DFT results

ScRb3Br6 in P-31c, No. 163 by PBE => cell volume per atom 44.1 Å3/atom